SrGe2 (strontium digermanide) (R-3m, No. 166)
functional: DFT (r2SCAN)
enthalpy of formation: -0.54 eV per atom

CuZr2MoN4 (C2, No. 5)
functional: DFT (r2SCAN)
enthalpy of formation: -1.13 eV per atom

K2CoN (I4/mcm, No. 140)
functional: DFT (r2SCAN)
enthalpy of formation: -0.03 eV per atom

Re3FeB4 (P-6m2, No. 187)
functional: DFT (r2SCAN)
enthalpy of formation: -0.21 eV per atom

BaIrAl (P4/nmm, No. 129)
functional: DFT (r2SCAN)
enthalpy of formation: -0.59 eV per atom

YIrWO6 (P21/c), no spin
functional: DFT (r2SCAN)
enthalpy of formation: -2.32 eV per atom

Gd2CrNiSi4 (Pmmn, No. 59)
functional: DFT (r2SCAN)
enthalpy of formation: -0.72 eV per atom

K2Ba2Fe3Ru5As4P4 (Cmm2)
functional: DFT-PBEsol
enthalpy of formation: -0.63 eV per atom

Zr2Nb4Mn7 (R-3m, No. 166)
functional: DFT-PBEsol
enthalpy of formation: -0.11 eV per atom

UNb3 (P21/m), no spin
functional: DFT (r2SCAN)
enthalpy of formation: 0.01 eV per atom

K5HfO3N (P4/nmm, No. 129)
functional: DFT (r2SCAN)
enthalpy of formation: -1.40 eV per atom

Ge2TaSe4 (C2/m, No. 12)
functional: r2SCAN+rVV10
enthalpy of formation: -0.51 eV per atom

Ti6GaC (R-3)
functional: DFT (r2SCAN)
enthalpy of formation: -0.38 eV per atom

KLaNiN2 (P2/m, No. 10)
functional: DFT (r2SCAN)
enthalpy of formation: -0.64 eV per atom

Ti2TaC (C2/m, No. 12)
functional: DFT (r2SCAN)
enthalpy of formation: -0.51 eV per atom

Ag6MgMo10O33 (P1, No. 1)
functional: r2SCAN+U
enthalpy of formation: -1.65 eV per atom

Cd4BeO5 (Cmc21, No. 36)
functional: DFT (r2SCAN)
enthalpy of formation: -1.52 eV per atom

MgIn2SnO6 (Pcca)
functional: r2SCAN+rVV10
enthalpy of formation: -2.14 eV per atom

PdTa2O7 (Pnna, No. 52)
functional: r2SCAN+rVV10
enthalpy of formation: -2.28 eV per atom

CuO (Pbam)
functional: r2SCAN+U
enthalpy of formation: -0.79 eV per atom
measured: CuO (monoclinic, C2/c): formation enthalpy -157.3 kJ/mol, or -0.8152 eV/atom

Li6TiSi (Pmmn)
functional: DFT (r2SCAN)
enthalpy of formation: -0.17 eV per atom

Si3As2Se3 (P2/c, No. 13)
functional: r2SCAN+rVV10
enthalpy of formation: -0.27 eV per atom

ZnFe2S4 (Pmn21, No. 31)
functional: DFT (r2SCAN)
enthalpy of formation: -0.61 eV per atom

Cu3Si3B2 (P1, No. 1)
functional: DFT (r2SCAN)
enthalpy of formation: 0.07 eV per atom